DFT results

[vdW-DF-cx] hexagonal close-packed nickel, alternating spin-up and spin-down (0001) planes: magnetic moment = 0.00 μB per atom [experimental value: Ni (Fm-3m): saturation moment per atom 0.6 μB (bulk value)]
[TPSS] Sr3VMnO8 (#160): magnetic moment = 0.15 μB per atom
[LDA] CoTiF6 (Fm-3m) (remark: not the ground state): magnetic moment = 0.38 μB per atom
[PBE+U] Co2VP2O9 (#108): magnetic moment = 0.36 μB per atom
[HSE03] HfTaTi2O8 (Cmmm): magnetic moment = 0.08 μB per atom
[r²SCAN] TaCr2CN2 (#38): magnetic moment = 0.15 μB per atom
[PBE+U] La8Ni2V2O17 (#5): magnetic moment = 0.28 μB per atom
[GGA-PBEsol] V3Sb2Se3 (P-62m), -1.2% uniaxial strain along [0001]: magnetic moment = 0.46 μB per atom